Calculated properties

r²SCAN predicts that the (211) surface of RuCu2Zn5 (I4/mmm) has a surface energy γ of 1.39 J m⁻².
r²SCAN+rVV10 gives the (133) ordered TlSe0.5S0.5 surface (Fmmm) a surface energy γ of 0.40 J m⁻².
r²SCAN gives the (11-1) surface of Ce2NiRu (P21/c) (no spin) a surface energy γ of 1.09 J m⁻².
r²SCAN+rVV10 gives the (100) surface of cubic perovskite CaNbO3 (Pm-3m) a surface energy γ of 1.26 J m⁻².